Computed values

a learned potential, on slabs that it relaxed and DFT didn't gives Sr17O16(O2) in P-6m2 a mean surface energy of the equilibrium shape, from slabs that a learned potential relaxed and DFT didn't of 0.95 J/m², a share of the equilibrium shape on its main form of face, from slabs that a learned potential relaxed and DFT didn't of 36 %, a flatness of the equilibrium shape, from slabs that a learned potential relaxed and DFT didn't of 1.18, an elongation of the equilibrium shape, from slabs that a learned potential relaxed and DFT didn't of 1 and a sphericity of the equilibrium shape, from slabs that a learned potential relaxed and DFT didn't of 0.94.